When Al₂YLaO₆ [R32] is calculated with MACE-MPA-0 (machine-learned potential), the lowest optical phonon at the zone centre (negative if imaginary) is -76.42 cm⁻¹.
We ran PET-OMat-S (machine-learned potential) on SnPN3 [Amm2] and found that its lowest optical phonon at the zone centre (negative if imaginary) is -48.29 cm⁻¹.
We ran PET-OMAD-S (machine-learned potential) on Cs₂ClBr [P4/mmm] and found that its lowest optical phonon at the zone centre (negative if imaginary) is 37.60 cm⁻¹.
When HfC [P6₃mc] is calculated with PBEsol, the lowest optical phonon at the zone centre (negative if imaginary) is 72.07 cm⁻¹.
When Hg₅S₄Se [Cm] is calculated with MACE-MPA-0 (machine-learned potential), the lowest optical phonon at the zone centre (negative if imaginary) is 22.52 cm⁻¹.
When AlIn₂PAs₂ [I4̄m2] is calculated with PBE, the lowest optical phonon at the zone centre (negative if imaginary) is 57.79 cm⁻¹.
We ran PBE on Cu₃TeS₃Cl [R3m] (-1.6% biaxial strain in the (10-10) plane) and found that its lowest optical phonon at the zone centre (negative if imaginary) is 53.27 cm⁻¹.
When Al₃Pt₂ [P3̄m1] (-2.4% biaxial strain in the (0001) plane) is calculated with MEAM (force field), the lowest optical phonon at the zone centre (negative if imaginary) is 130.5 cm⁻¹.
We ran rev-vdW-DF2 on WOSe [P6̄m2] (-4.5% uniaxial strain along [0001]) and found that its lowest optical phonon at the zone centre (negative if imaginary) is 25.19 cm⁻¹.
We ran PBEsol on GaIn₃P₄ [P4̄3m] (-3.6% uniaxial strain along [110]) and found that its lowest optical phonon at the zone centre (negative if imaginary) is 61.74 cm⁻¹.
We ran LDA on SiGe₃ [P3m1] and found that its lowest optical phonon at the zone centre (negative if imaginary) is 51.63 cm⁻¹.
When NbS₂ [P3̄m1] is calculated with rev-vdW-DF2, the lowest optical phonon at the zone centre (negative if imaginary) is 219.1 cm⁻¹.
We ran PET-MAD-S 1.6 (machine-learned potential) on ZnHgS₂ [P3m1] and found that its lowest optical phonon at the zone centre (negative if imaginary) is 37.72 cm⁻¹.
We ran PET-MAD-S 1.6 (machine-learned potential) on NbScBa₄Se₈ [C2/m] and found that its lowest optical phonon at the zone centre (negative if imaginary) is -93.80 cm⁻¹.
When OsCa₂H₆ [Fm3̄m] is calculated with PBEsol, the lowest optical phonon at the zone centre (negative if imaginary) is 174.2 cm⁻¹.
We ran PET-OMat-S+D3(BJ) (machine-learned potential) on Mo₂W₂S₇Se [Cm] and found that its lowest optical phonon at the zone centre (negative if imaginary) is 24.57 cm⁻¹.